* Lu5Se4O (space group I4/mmm): r2SCAN+D3(BJ) D(E) averaged from about 0.2 eV below to about 0.2 eV above E$_{F}$ 0.381 states/eV per atom
* rhombohedral U-Au-Sn compound UAu$_{2}$Sn (space group R-3m), +2.25% uniaxial strain along [1-100]: v2-sregTM calculated E$_{g}$ 0.00 eV
* trigonal LaYSn$_{2}$Sb$_{2}$O$_{12}$ (space group P31m), +0.75% biaxial strain in the (0001) plane: r²SCAN (remark: doubtful) direction-averaged hole mass m$_{h}$ (harmonic mean) 2.924 m_e
* LiAgCu4Ga2S8 (space group Amm2), -1% biaxial strain in the (010) plane: r²SCAN unit-cell parameter a 7.559 angstrom, cell length b 7.737 angstrom, unit cell dimension c 10.23 angstrom, ρ 4.245 g/cc, average distance from each atom to its closest neighbor 2.276 angstrom, smallest first-neighbour distance of gallium 2.255 angstrom
* orthorhombic Zr-Mn-Rh compound Zr$_{2}$MnRh (space group Immm): r²SCAN cell volume per atom 16.8 A^3/atom
* ScMnPb (space group Pnma): vdW-DF-cx magnetic moment per atom 0.00 μ_B/atom
* tetragonal CaFe$_{2}$B$_{2}$ (calcium iron boride) (space group I4/mmm): GGA-PBEsol magnetocrystalline anisotropy energy per unit volume (positive values favor an easy axis) 0.081 MJ/m³, μ$_{orb}$ of the most magnetic element 0.018 μB, ν$_{VRH}$ 0.216, longitudinal acoustic velocity (polycrystalline average) 6.155 km s⁻¹, shear sound speed (polycrystalline) 3.704 km s⁻¹, Debye temperature from elastic wave velocities 524.1 K
* Zr4C2PSe (space group P-6m2), on the lattice of Ti4C2PSe: HSE bulk elastic modulus 403 GPa